{"formula": "low-density non-crystalline InGaZnO4 (mass density 4.75 g/cm³)", "case": "O atom (neighbours Zn at 1.82 Å (which has 3 O), In at 2.10 Å (5 O), In at 2.23 Å (5 O); 3.91 Å from the defect) at an O vacancy (charge 0; the missing O was bonded to 3 In and 1 Ga; nearest metals In at 2.0 Å, Ga at 2.0 Å, In at 2.2 Å, In at 2.5 Å and Zn at 3.5 Å), smeared by 1 eV, energy axis anchored to the peak position measured for ZnO", "xc": "r2SCAN with half a core hole", "remark": "such values missed their lab check; a learned potential made the glass", "peak energy of the O K-edge absorption (5th of 5 peaks) [eV]": 546.7}